DFT results

r²SCAN+rVV10 predicts that the reaction Si-H* + Sb(NMe2)3 → Si-Sb(NMe2)2* + HNMe2 (ligand exchange on a hydrogen-ended surface) on H-terminated Si(100)-(2×1) with one H per dimer atom (1.18 nm² simulation cell) has a formed Sb-Si bond length in the final state (FS) of 2.61 Å.